Computed values

We ran r2SCAN on BaHfAs2 (P63/mmc) and found that its unit-cell parameter a is 4.064 Å, its cell length c is 14.77 Å, its crystallographic density Dx is 7.323 g cm⁻³ and its avg. NN distance rNN is 2.882 Å.
In experiments on SnO2 (P42/mnm), the highest zone-centre phonon is 782 cm⁻¹ (rutile, single crystal, B2g, Raman active). When rutile SnO2 (P42/mnm) is calculated with PET-MAD-S 1.6+D3(BJ) (machine-learned potential) (remark: without LO-TO splitting), the highest optical phonon frequency at Γ is 768 cm⁻¹.
When W5Ta4 (C2/m) (in the unit cell of W5Mo4) is calculated with MACE-MPA-0 (machine-learned potential), the lowest optical-branch frequency at the BZ center (negative for an imaginary mode) is 98.27 cm⁻¹.
When Hf2NbRu2Cu (P4mm) is calculated with HSE06, the computed bandgap is 0.00 eV.
When Hf2ZrTa3Fe6 (Cmmm) is calculated with optB88-vdW, the computed bandgap is 0.00 eV.
When KLiZnTe2 (I-4m2) is calculated with HSE06, the average volume per atom is 29.0 Å³/atom.
We ran PET-OMAD-S (machine-learned potential) on BeCd4S5 (I-4m2) (remark: without LO-TO splitting) and found that its highest optical phonon frequency at Γ is 505 cm⁻¹.
When Na2AgF3 (Immm) is calculated with r2SCAN, the average volume per atom is 13.2 Å³/atom.